Calculated properties

When Se on O's site in β-Ga2O3 in C2/m (site 4i at 0.16 0 0.61, in the growth that favours it most) is calculated with r2SCAN with HSE06 band edges (remark: further charges may be stable), the formation energy (EF = Eg/2) is 2.21 eV.